First-principles data

## ordered Mg0.625Zn0.375 (I4/mmm, no. 139)
r²SCAN results
worst-axis resistivity scaling figure of merit ρ0 × λ: 10.2 ×10⁻¹⁶ Ω m²